Calculated properties

rigid-ion Morse (force field) gives ZnMg2O3 [No. 65] a volume of 9.4 Å³/atom. DFT-PBEsol predicts that a neutral La vacancy in La2Pt2Au [P4/mbm] (30-atom cell) has a density of states within about 0.4 eV of the Fermi level of 0.506 states/eV per atom.